Computed values

When the aqueous conversion of [YCl2(H2O)6]⁺ (dodecahedral, singlet) to [YCl2(H2O)5]⁺ (capped trigonal prismatic, singlet) (balanced by liquid water) is calculated with r2SCAN-D4/SMD//B3LYP-D4 with no outer waters (remark: not checked against measurements), the standard Gibbs energy change at 25 °C is 7.5 kJ/mol. When near-surface H out-diffusion in W(110) (1.8 at./nm² of H, subsurface-to-surface migration between the most stable sites, starting depth up to 2.15 Å) is calculated with RPBE on rescaled rev-vdW-DF2 geometries, the ZPE-uncorrected overall barrier is 0.04 eV. When the (112) surface of TiN (space group Fm-3m, No. 225) (unreconstructed, vicinal to N-terminated (111), second most stable step-edge termination (PBEsol, mid-range chemical potentials), lowest-coordinated atom 3-fold Ti, deficit of 1.3 N atoms per period relative to bulk plus terraces) is calculated with LDA on rescaled PBEsol geometries (remark: not checked against measurements), the surface energy (chemical potentials midway between the pure elements' limits) is 3.5 J/m². When interstitial Mn in zinc-blende SiGe (space group F-43m) (an ordered alloy, net spin 5 μB at charge +2 and 4 μB at charge +1) is calculated with r2SCAN meta-GGA (remark: such values missed their lab check), the Franck–Condon relaxation energy in charge state +2 after a vertical transition from charge state +1 is 0.07 eV, the Huang–Rhys factor in charge state +2, starting from the geometry of charge state +1 is 3.8, the energy of the effective phonon mode at charge +2, 1D configuration coordinate for the +2/+1 transition is 19 meV, the Franck–Condon relaxation energy in charge state +1 after a vertical transition from charge state +2 is 0.07 eV, the Huang–Rhys factor in charge state +1, starting from the geometry of charge state +2 is 3.4 and the energy of the effective phonon mode at charge +1, 1D configuration coordinate for the +2/+1 transition is 20 meV.